Computed values

reaction 5 Al(N(CH3)2)3(g) + Ti(N(CH3)2)2Cl2(g) → Al3Ti(s) + 2 AlCl(g) + 17 CH3NCH2(g) + 17/2 H2(g) by ωB97M(2) with measured sublimation enthalpies and rev-vdW-DF2's formation energy of the solid (remark: the same calculation in ωB97M-V missed its lab check) => enthalpy of reaction at 298 K 25.70 eV
gaseous Pb(OMe)2 by PBE0-D3(BJ) => shortest Pb–O bond distance between the central atom and a ligand 2.066 Å, longest lead-oxygen distance from centre to ligand 2.090 Å, intrinsic atomic orbital partial charge on the central lead 0.98 e, Bader partial charge on the Pb centre 1.24 e
antipolar Pbca ZrO2 (001) slab in vacuum (6 cation layers), 2 adsorbed H2O per face per 53 Å² surface unit cell, indices based on a 10.1 × 5.3 × 5.1 Å unit cell by r²SCAN+rVV10 (remark: not checked against measurements) => mean effective coordination number CN_eff for cation plane 1 from the top surface and its counterpart from the bottom surface 5.6, mean effective coordination number CN_eff for cation plane 2 from the top surface and its counterpart from the bottom surface 6.8, mean effective coordination number CN_eff for cation plane 3 from the top surface and its counterpart from the bottom surface 6.8
second transition state in the aqueous oxidation of the Ge-Si bond of Ge(SiH3)(OH)2-SiH3 (a cluster model of SiGe) by HO2⁻, 3 further explicit waters, etchant at 1 mol/L, multistep oxidation; at this point: Si-O forms and Ge-O breaks by B3LYP-D4/C-PCM => distance between the central Ge and the leaving Si 2.388 Å, imag. freq. (abs. value) 56 cm⁻¹